Calculated properties

1. alpha-quartz germanium dioxide (space group P3<sub>1</sub>21), titanium substituting for germanium (Ti<sub>Ge</sub>), charge +1, spin 1/2, about C1 symmetry, nucleus: Ge with 4 O at 1.73 to 1.76 Å, 4.36 Å from the atom with the most spin: HSE (remark: a lower, rearranged state exists) C<sub>Q</sub>(⁷³Ge) -17.2 MHz, asymmetry parameter η 0.36, Voronoi spin population of the atom 0.000 electrons